According to PBE, B2 HfCo (space group Pm-3m) (at 4 GPa) (remark: not the ground state) has a DOS near E_F (about ±0.2 eV) of 0.917 states/eV per atom, an average electron speed at the Fermi level of 3.737 10⁵ m/s and a spin polarization near E_F of -5.10 %.
According to LDA, Cd₄PtAuLi₂ (space group R3m) has a DOS near E_F (about ±0.2 eV) of 0.289 states/eV per atom.
At the PBEsol level, Co3InO6 (space group R3) (on the lattice of Ti3InO6) shows a DOS near E_F (about ±0.2 eV) of 0.831 states/eV per atom, a spin polarization near E_F of -46.73 % and a maximum site-projected spin moment of 2.521 μB.
At the revTPSS level, Ga₂Pt₂ZrSr (space group Imm2) (at 0.5 GPa) shows a DOS near E_F (about ±0.2 eV) of 0.594 states/eV per atom.
At the PBE level, Ti₂BiKSe₆ (space group P4/mmm) (on the lattice of KBiHf2Se6) (remark: doubtful) shows a DOS near E_F (about ±0.2 eV) of 0.337 states/eV per atom.
According to r2SCAN+rVV10, HfN (space group Fm3̄m) (on the lattice of NbN) has a DOS near E_F (about ±0.2 eV) of 0.265 states/eV per atom and an average electron speed at the Fermi level of 12.14 10⁵ m/s.
According to PBEsol, Ru2RhNiAl4 (space group R-3m) has a DOS near E_F (about ±0.2 eV) of 0.189 states/eV per atom.
According to r2SCAN+rVV10, TiNbSnSrO₆ (space group F4̄3m) (at 2.5 GPa) has a DOS near E_F (about ±0.2 eV) of 0.255 states/eV per atom.
According to LDA, NbMo2CN2 (space group P-6m2) (+1% biaxial strain in the (11-20) plane) has a DOS near E_F (about ±0.2 eV) of 0.298 states/eV per atom.
At the revPBE level, CuInO2 (space group P4mm) shows a DOS near E_F (about ±0.2 eV) of 0.367 states/eV per atom and an average electron speed at the Fermi level of 4.902 10⁵ m/s.
At the PBEsol level, Bi2CrIrO6 (space group P4mm) (remark: doubtful) shows a DOS near E_F (about ±0.2 eV) of 0.155 states/eV per atom and a spin polarization near E_F of 68.20 %.
At the PBE+SOC level, Sn₈AuPt (space group C222) (+2.4% biaxial strain in the (010) plane) (remark: doubtful) shows a DOS near E_F (about ±0.2 eV) of 0.468 states/eV per atom.
According to PBEsol, rock-salt TaC has a DOS near E_F (about ±0.2 eV) of 0.315 states/eV per atom and an average electron speed at the Fermi level of 9.572 10⁵ m/s.
At the PBE level, TaNbN (space group P3m1) (+0.5% uniaxial strain along [0001]) shows a DOS near E_F (about ±0.2 eV) of 0.406 states/eV per atom, an average electron speed at the Fermi level of 6.161 10⁵ m/s, a strain energy of 0.280 meV atom⁻¹ and a tension-positive uniaxial stress of 1.355 GPa.
At the r²SCAN level, a sheet of Ta2Nb2SSe7 shows a DOS near E_F (about ±0.2 eV) of 0.538 states/eV per atom.
According to rev-vdW-DF2, SbTaP₂I₂ (space group P6̄m2) (on the lattice of SbTaAs2I2) has a DOS near E_F (about ±0.2 eV) of 0.518 states/eV per atom.
At the PW91 level, RuNi (space group R-3m) shows a DOS near E_F (about ±0.2 eV) of 1.297 states/eV per atom and an average electron speed at the Fermi level of 3.748 10⁵ m/s.
At the PBE level, CuPt (space group P4/mmm) (at 6 GPa) (remark: doubtful) shows a DOS near E_F (about ±0.2 eV) of 0.874 states/eV per atom.
At the RPBE level, Ti2CSi (space group R-3m) (+1.5% biaxial strain in the (10-10) plane) shows a DOS near E_F (about ±0.2 eV) of 0.543 states/eV per atom, an average electron speed at the Fermi level of 3.668 10⁵ m/s, a strain energy of 6.047 meV atom⁻¹ and a half-trace of the in-plane stress tensor (compression negative) of 4.426 GPa.
According to PBEsol, ZnHgNiCr (space group P4mm) (at 8 GPa) has a DOS near E_F (about ±0.2 eV) of 0.485 states/eV per atom, an average electron speed at the Fermi level of 4.067 10⁵ m/s, a spin polarization near E_F of -22.03 % and a maximum site-projected spin moment of 3.166 μB.
According to PBE, osbornite (TiN) has a DOS near E_F (about ±0.2 eV) of 0.427 states/eV per atom and an average electron speed at the Fermi level of 6.982 10⁵ m/s.
According to PBE, In₄AuCo (space group R3̄m) (+2.4% biaxial strain in the (10-10) plane) has a DOS near E_F (about ±0.2 eV) of 0.628 states/eV per atom, a strain energy of 8.095 meV atom⁻¹ and a half-trace of the in-plane stress tensor (compression negative) of 2.359 GPa.
At the r²SCAN level, TiW (space group P4/mmm) shows a DOS near E_F (about ±0.2 eV) of 0.861 states/eV per atom, an average electron speed at the Fermi level of 5.092 10⁵ m/s, a spin polarization near E_F of 2.32 % and a maximum site-projected spin moment of 0.517 μB.
At the r²SCAN level, Hf₄C₃N (space group R3̄m) (+0.5% biaxial strain in the (0001) plane) shows a DOS near E_F (about ±0.2 eV) of 0.139 states/eV per atom.